Computed values

HSE06 gives the neutral oxygen interstitial in Al1 B4 N5 [I-4] (30-atom cell, from the pure elements) a formation energy E_f of 3.56 eV. HSE06 gives a neutral nitrogen vacancy defect (site 5 of 5) in C1 N5 Ta2 W4 [P3m1] (48-atom cell, from the pure elements) (remark: doubtful: it includes the strain energy of another functional's geometry) a formation energy E_f of 3.46 eV. r2SCAN gives a neutral Ti-on-Sr antisite in SrTiF5 [C2/c] (28-atom cell, from the pure elements) a formation energy E_f of 3.70 eV. rev-vdW-DF2 predicts that neutral antisite hafnium on the titanium sublattice in Hf3 Sb3 Ti2 [P63/mcm] (32-atom cell, from the pure elements) (remark: doubtful: it includes the strain energy of another functional's geometry) has a formation energy E_f of 0.38 eV. LDA gives a neutral copper vacancy defect in Ca1 Cu2 Zn9 [P6/mmm] (36-atom cell, from the pure elements) (remark: doubtful: it includes the strain energy of another functional's geometry) a formation energy E_f of 1.35 eV. PET-OMAD-S (machine-learned potential) gives neutral antisite magnesium on the strontium sublattice (site 1 of 2) in Ga8 Mg3 Sr3 [C2/m] (28-atom cell, from the pure elements) a formation energy E_f of 1.85 eV. PET-OMAD-S (machine-learned potential) gives the neutral hydrogen interstitial in Ag2 S1 Te1 [Cmc21] (32-atom cell, from the pure elements) a formation energy E_f of 0.41 eV. HSE06+D3(BJ) predicts that a neutral tantalum vacancy defect in O4 Sc1 Ta1 [P2/m] (24-atom cell, from the pure elements) (remark: doubtful: it includes the strain energy of another functional's geometry) has a formation energy E_f of 14.07 eV. r2SCAN predicts that neutral antisite titanium on the hafnium sublattice in C2 Hf1 Ti3 [P63/mmc] (48-atom cell, from the pure elements) has a formation energy E_f of 0.05 eV. PBEsol predicts that a neutral Hf-on-Fe antisite (site 2 of 3) in Hf6Fe5Ni [Immm] (24-atom cell, from the pure elements) has a formation energy E_f of 2.69 eV. r2SCAN+D3(BJ)-ATM predicts that a neutral Y-on-Sc antisite (site 3 of 5) in Y3Sc5N8 [Pm] (32-atom cell, from the pure elements) has a formation energy E_f of 0.55 eV. PBEsol gives a neutral carbon vacancy defect (next to 3 Si and 1 Sn) in C2 Ge5 Si5 Sn2 [P1] (28-atom cell, from the pure elements) a formation energy E_f of -1.37 eV. PET-OMat-S (machine-learned potential) gives a neutral sodium vacancy defect (site 2 of 2) in Na1 O2 Y1 [C2/c] (32-atom cell, from the pure elements) a formation energy E_f of 2.99 eV. PBEsol predicts that neutral antisite boron on the sulfur sublattice (site 3 of 5) in B2 S5 Sr2 [P1] (36-atom cell, from the pure elements) has a formation energy E_f of 5.42 eV. r2SCAN+rVV10 gives a neutral sulfur vacancy defect (next to 3 Nb) in Nb2 Pt1 S4 Se2 [C2/m] (27-atom cell, from the pure elements) a formation energy E_f of 2.18 eV. r2SCAN+D3(BJ) predicts that the neutral copper interstitial in Ag2 Au1 F6 Ga1 [C2/m] (30-atom cell, from the pure elements) has a formation energy E_f of 1.25 eV. r2SCAN gives a neutral Ti-on-Sn antisite in MgTi2Sn [P4/mmm] (32-atom cell, from the pure elements) a formation energy E_f of 1.81 eV. rev-vdW-DF2 predicts that a neutral barium vacancy defect (next to 10 Ba and 2 Ca) in Ba7 Ca1 [Fm-3m] (32-atom cell, Ba-rich) has a formation energy E_f of 1.09 eV. r2SCAN+SOC gives a neutral sulfur vacancy defect in Ag3 Hf1 S4 [P-43m] (32-atom cell, from the pure elements) (remark: doubtful: it includes the strain energy of another functional's geometry) a formation energy E_f of 1.55 eV. PBEsol gives neutral antisite molybdenum on the niobium sublattice in Mo1 Nb1 W6 [P4/mmm] (32-atom cell, from the pure elements) a formation energy E_f of 0.28 eV. PBEsol predicts that a neutral Eu vacancy in EuHg [Pm-3m] (32-atom cell, Hg-rich) has a formation energy E_f of 0.88 eV. PBEsol predicts that a neutral tungsten vacancy defect (next to 12 Co, 1 Nb and 3 Ta) in Co8 Nb1 Ta1 W2 [P3m1] (36-atom cell, from the pure elements) (remark: doubtful: the cells may be in different spin or electronic states, so their differences needn't come from the stated change) has a formation energy E_f of 2.52 eV. PBEsol gives a neutral zirconium interstitial in Pd1 Pt3 Si4 Zr2 [P-4m2] (40-atom cell, from the pure elements) a formation energy E_f of 3.90 eV. r2SCAN gives a neutral Fr-on-Rb antisite in Fr2RbBiF6 [Fm-3m] (40-atom cell, from the pure elements) a formation energy E_f of 0.96 eV.